Simulation summary

With HSE06 hybrid DFT, we obtain for fluorine substituting for oxygen in amorphous indium gallium zinc oxide (In:Ga:Zn = 2:1:3) (O site originally coordinated by two Zn at 1.94 and 1.97 Å and two In at 2.12 and 2.27 Å) (remark: a learned potential made the glass; not checked against measurements; one site in one model; the ion has left its site, so it's more like an interstitial near a neutral vacancy) a trap depth Ec − Et (-/+) of -0.52 eV.

With HSE06 hybrid DFT, we obtain for interstitial Ru in monoclinic HfO2 (space group P21/c) (charge -1, spin 1/2, about C1 symmetry, nucleus: O with 4 Hf at 2.18 to 2.32 Å and 1 Ru at 2.28 Å, 2.28 Å from the atom with the most spin) (remark: this charge is never the stable one) an integrated p spin density inside the atomic PAW sphere of 0.055 electrons.

With HSE06 on r2SCAN geometries, we obtain for an In atom (bonded to 5 O; 3.62 Å from the defect) at an O vacancy holding one H (charge -1; as H on metal; the missing O was bonded to 1 In, 1 Ga and 2 Zn; nearest metals Zn at 2.0 Å, In at 2.1 Å, Zn at 2.3 Å, Ga at 2.4 Å and Zn at 2.9 Å) in amorphous indium gallium zinc oxide with an atomic ratio of In:Ga:Zn = 5:1:6 (remark: such values missed their lab check, which had only other elements; a learned potential made the glass; it may ionize in a larger cell; metals trap two of the electrons, and in HSE06 such forms are almost never as stable as charge +1) a QCC C_Q for In-115 of 91 MHz.

Calculations on a freestanding (111) thin film (t = 0.18 nm) of Mo (space group Im-3m) (2-atomic-layer-thick film) with r2SCAN meta-GGA (remark: magnetic here, unlike the bulk, perhaps spuriously) yield a broadened density of states at the Fermi level (EF in the band gap) of 0.000 states/(eV atom).

Calculations on Ga+Ta co-substituted ZrO2 with the tetragonal P42/nmc structure (cation-site fractions: 12.5% Ga, 12.5% Ta) (stress-free, Zr24Ga4Ta4O64 SQS supercell, one configuration) with HSE06 hybrid DFT (remark: not checked against measurements; the tetragonal cell is distorted, and is tetragonal only on average) yield a mean electronic dielectric constant of 4.62.

With a collision-limit estimate on PBE0-D3(BJ), we obtain for the gas-phase reaction SnH3F → SnH3 + F (remark: not checked against measurements) a log10 of an upper bound on the high-pressure rate constant in s⁻¹ at 200 °C of -35.6, a log10 of an upper bound on the high-pressure rate constant in s⁻¹ at 300 °C of -26.4 and a log10 of an upper bound on the high-pressure rate constant in s⁻¹ at 400 °C of -20.0.

With TASK, we obtain for an O vacancy with added N near the interface of amorphous SiO2 on amorphous InGaZnO4 (model 2) (1.3 Å into the amorphous InGaZnO4 from interface 2) (remark: one site in one model; a metastable level in HSE06; the glass itself may hold the carrier; includes a wider rearrangement of the stack; the same calculation in HSE06 missed its lab check) an ε(0/-1) − E_VBM, a-InGaZnO4 of 0.82 eV.

With r2SCAN+rVV10, we obtain for the reaction SiMe3(NEt2) → C7H18NSi* + H* (by C-H scission; SiMe3(NEt2) = (diethylamino)trimethylsilane) on bare Cu(111) (0.88 nm² cell) a dTS(C–H) of the bond cleaved in the reaction of 1.83 angstrom, a lower bound on ν_imag of the transition state of 409 cm-1 and a ZPE correction to the transition-state energy, relative to the separated reactants of -0.20 eV.

With r2SCAN+rVV10, we obtain for the reaction P=O + HF → P(F)-OH of one molecule with one P=O bond in phosphosilicate glass with one P to eight Si (modelled as Si32P4O74) (at one 1.45 Å bond picked for a low product, with the attacked P bonded to 4 O, and the double bond's O to 1 P) (remark: this method missed its lab check on reaction energies; the glass is a bond-switching model) a reaction Gibbs energy at 25 °C and 1 bar partial pressure of each gas of 0.07 eV, a reaction Gibbs energy at 400 °C and 1 bar partial pressure of each gas of 0.66 eV and a reaction Gibbs energy at 900 °C and 1 bar partial pressure of each gas of 1.42 eV.

Calculations on the etch step (*Ge)(*GeH)2GeF + HF(g) + H2O(g) → (*Ge)(*GeH)GeF2 + *GeH2 + H2O(g) (HF breaking the Ge-Ge chain bond, with H2O as the proton's relay) on H/Ge(110) at a coverage of one H on every top-layer Ge atom (in-plane cell area of 1.36 nm²) with r2SCAN+rVV10 yield a Ge-F distance at the transition state (a bond that the reaction forms) of 1.90 Å, a O-H distance at the transition state (a bond that the reaction forms) of 0.99 Å, a Ge-H distance at the transition state (a bond that the reaction forms) of 1.74 Å, a scissile F–H bond length in the transition structure of 1.64 angstrom, a scissile O–H bond length in the transition structure of 1.53 angstrom and a scissile Ge–Ge bond length in the transition-state geometry of 2.74 angstrom.

With r2SCAN meta-GGA, we obtain for Hf5Sn4 (space group P63/mcm) (r2SCAN structure) a vF (Fermi-surface average) of 4.54 ×10⁵ m/s.

Calculations on Br atom loss from gaseous ScOBr to form ScO with r2SCAN-D4//ωB97X-D3(BJ) (remark: not checked against measurements) yield a bond cleavage energy at 0 K of 4.26 eV.

Calculations on an O atom (neighbours Zn at 1.97 Å (which has 4 O), In at 2.04 Å (5 O), In at 2.05 Å (3 O); 5.2 Å from the defect) at an O vacancy holding one H (charge 0; as H on metal; the missing O was bonded to 2 Ga and 2 Zn; nearest metals Ga at 1.7 Å, Zn at 2.5 Å, Ga at 2.9 Å, In at 3.3 Å and Zn at 3.5 Å) in amorphous InGaZnO4 of low density (5.24 g/cm³) with HSE06 on r2SCAN geometries (remark: not checked against measurements; a learned potential made the glass; this form is never the stable one in HSE06) yield a ¹⁷O isotropic hyperfine coupling constant of -71.6 MHz, a principal value of A(¹⁷O) with the smallest magnitude of -57.5 MHz, an intermediate-magnitude principal component of the oxygen-17 hyperfine interaction of -57.8 MHz and a principal ¹⁷O HFCC (largest in magnitude) of -99.4 MHz.

With ωB97M-V/C-PCM//B3LYP-D4, we obtain for H3PO4(aq) + Si(OH)2(OSiH3)2(aq) → Si(OH)2(OSiH3)(OP(O)(OH)2)(aq) + SiH3(OH)(aq) (1 M undissociated species in pure water, implicit solvent only) (remark: checked against only a few measurements) a ΔG at 25 °C of 17.2 kJ/mol.

With GGA-PBEsol, we obtain for interstitially segregated C at the Σ3 (111)[1-10] STGB in bcc W (0 K tensile test normal to the GB at fixed cross section, one C solute per 0.17 nm² of GB, bicrystal model with 30 sites, 4.5 Å smallest width and 14 Å GB spacing, elongation relative to the clean bicrystal, tension positive) (remark: not fully relaxed; a rearranged structure's, as it has already given way in part) a normal stress at 27.75% strain of 33.1 GPa, a normal stress at 28.5% strain of 33.1 GPa and a normal stress at 30% strain of 33.0 GPa.

With r2SCAN+rVV10//rev-vdW-DF2, we obtain for CCCCC* → CCCC* + C* on the Ni-terminated δ-Ni2Si(100) surface (b < a < c) (remark: not checked against measurements) a surface reaction energy ΔE, each adsorbate in its own cell of 0.45 eV.

Calculations on Co interstitial migration in Si (path: the lowest for long-range travel, charge +1) with HSE06 hybrid DFT (remark: the same calculation in r2SCAN missed its lab check) yield a lowest principal value of the elastic dipole difference, saddle point minus orientation-averaged ground state (positive = expansive) of 1.5 eV, an intermediate principal component of the activation elastic dipole, saddle point minus orientation-averaged ground state (positive if it expands the crystal) of 2.4 eV and a ΔP_max, largest principal elastic dipole of the transition state after subtracting the orientation-averaged ground-state dipole (positive for dilatation of the crystal) of 3.8 eV.

With r2SCAN-D4//ωB97X-D3(BJ), we obtain for the gas-phase ion-pair formation e⁻ + Hacnac → CH3C(O)CHC(CH3)NH⁻ + CH3⁺ + e⁻ (parent molecule: 4-methylamino-3-penten-2-one) (remark: not checked against measurements) a thermochemical threshold at 0 K of 10.99 eV.

Calculations on a Hf atom (bonded to 7 O at 2.08 to 2.83 Å; 2.3 Å from the defect's centre; 3.0 Å into the amorphous HfO2 from the electrode's outer plane) at an O vacancy (4.3 Å into the amorphous HfO2 from the electrode's outer plane) in a stack of a-HfO2 between two TiN(001) contacts with LAK ΔSCF on r2SCAN geometries (remark: atoms' shifts narrowly missed their lab check; one small model of the interface; the stack has a lower, rebuilt form; a final state screened by an electron from the metal, up to 1 eV under the poorly screened one; the oxide's binding energies are probably too high) yield a Hf 4f binding-energy shift from gaseous HfF4 (Fermi-level reference for the solid, vacuum-level reference for the gas) of -7.96 eV.

With harmonic transition-state theory on RPBE//rev-vdW-DF2, we obtain for on-surface decomposition Ni(CH3N(CH3)CHCH(CH3)O)* → Ni* + CH3N(CH3)CHCH(CH3)O* over Ni/Si-terminated NiSi(111) a log10 k_fwd (s⁻¹) at 200 °C of 6.3, a log10 k_fwd (s⁻¹) at 300 °C of 7.7, a log10 k_fwd (s⁻¹) at 400 °C of 8.6 and a log10 of the reverse rate coefficient in s⁻¹ per surface site at 300 °C, for unit coverages of the reacting species of 9.4.

Calculations on an In atom (bonded to 5 O; 3.96 Å from the defect) at interstitial H (charge -1; as a hydroxyl; nearest metals In at 2.4 Å, Ga at 2.5 Å, In at 2.5 Å, In at 2.7 Å and Ga at 3.0 Å) in amorphous oxide of In and Ga in the atomic ratio 1:1 with LAK on r2SCAN geometries (remark: such values missed their lab check, which had only other elements; a learned potential made the glass; metals trap two of the electrons, and in HSE06 such forms are almost never as stable as charge +1; includes a lasting rearrangement of the glass) yield a QCC C_Q for In-115 of -350 MHz.

Calculations on the reaction Ta((CH3)3CNH)(NH2)* → Ta((CH3)3CN)(NH2)* + H* on N-terminated ε-TaN(10-11) with optB88-vdW//rev-vdW-DF2 (remark: this method puts whole depositions too far uphill) yield a surface reaction energy ΔE, each adsorbate in its own cell of -1.14 eV.

With GGA-PBEsol, we obtain for Lu-doped wurtzite GaN with Lu on 33.3% of cation sites ((0001)-oriented film at 0% biaxial strain, single Ga32Lu16N48 special quasirandom structure, monodomain) (remark: not checked against measurements) an elastic stiffness constant C11 of 249 GPa, an elastic stiffness constant C12 of 128 GPa, an elastic stiffness constant C13 of 116 GPa, an elastic stiffness constant C33 of 213 GPa and an elastic stiffness constant C44 of 67 GPa.

Calculations on rutile TiO2–SiO2 with (100) superlattice ordering (alternating blocks of 5 and 1 cation layers, unstressed cell, P2/m, crystallographic axes of ideal rutile) with PBEsol on r2SCAN+rVV10 geometries (remark: this method missed its lab check) yield an aa component of the electronic dielectric tensor of 6.51, an electronic dielectric constant ε∞ along b of 6.52 and an ε∞ along c of 8.13.